DFT results

KSmTe2 in R-3m, carriers: both by PBEsol, with HSE06's band energies -> best-axis electron mobility from a full-matrix-element calculation 54 cm²/(V s), electron mobility perpendicular to the c axis in a tetragonal, trigonal or hexagonal crystal 54 cm²/(V s), electron mobility μ_n parallel to c (tetragonal, trigonal or hexagonal symmetry) 48 cm²/(V s), electron weighted mobility μ_w (mobility × DOS mass^(3/2)) 74 cm²/(V s), momentum relaxation time τ_m of electrons 15 fs, n-type Seebeck coefficient magnitude predicted by that model for 10¹⁸ carriers/cm³ 500 μV K⁻¹
KNbS₂ in P6₃/mmc, carriers: electrons by PBEsol, with HSE06's band energies -> best-axis electron mobility from a full-matrix-element calculation 110 cm²/(V s), electron mobility perpendicular to the c axis in a tetragonal, trigonal or hexagonal crystal 110 cm²/(V s), electron mobility μ_n parallel to c (tetragonal, trigonal or hexagonal symmetry) 12 cm²/(V s), μ_w (n-type) 210 cm²/(V s), momentum relaxation time τ_m of electrons 22 fs, n-type Seebeck coefficient magnitude predicted by that model for 10¹⁸ carriers/cm³ 540 μV K⁻¹
rock-salt TlCl in Fm-3m, carriers: electrons by PBEsol, with HSE06's band energies -> best-axis electron mobility from a full-matrix-element calculation 41 cm²/(V s), electron weighted mobility μ_w (mobility × DOS mass^(3/2)) 33 cm²/(V s), momentum relaxation time τ_m of electrons 8 fs, n-type Seebeck coefficient magnitude predicted by that model for 10¹⁸ carriers/cm³ 450 μV K⁻¹, proportion of the resistance to electron transport arising from acoustic phonon modes 5 %, electron density-of-states effective mass (HSE06) 0.87 mₑ
Pb₂TeI₂ in P-3m1, carriers: electrons by PBEsol, with HSE06's band energies -> best-axis electron mobility from a full-matrix-element calculation 330 cm²/(V s), μ_n (basal plane) 330 cm²/(V s), electron mobility μ_n parallel to c (tetragonal, trigonal or hexagonal symmetry) 2 cm²/(V s), electron weighted mobility μ_w (mobility × DOS mass^(3/2)) 36 cm²/(V s), momentum relaxation time τ_m of electrons 18 fs, n-type Seebeck coefficient magnitude predicted by that model for 10¹⁸ carriers/cm³ 320 μV K⁻¹
cubic cadmium peroxide in Pa-3, carriers: electrons by PBEsol, with HSE06's band energies -> best-axis electron mobility from a full-matrix-element calculation 3 cm²/(V s), electron weighted mobility μ_w (mobility × DOS mass^(3/2)) 85 cm²/(V s), momentum relaxation time τ_m of electrons 4 fs, acoustic-mode share of the resistance to electron transport, to the nearest 5 percent 0.0 %, electron density-of-states effective mass (HSE06) 9.49 mₑ
LiRaF₃ in Pm-3m, carriers: electrons by PBEsol, with HSE06's band energies -> best-axis electron mobility from a full-matrix-element calculation 22 cm²/(V s), electron weighted mobility μ_w (mobility × DOS mass^(3/2)) 18 cm²/(V s), momentum relaxation time τ_m of electrons 7 fs, proportion of the resistance to electron transport arising from acoustic phonon modes 5 %, electron density-of-states effective mass (HSE06) 0.88 mₑ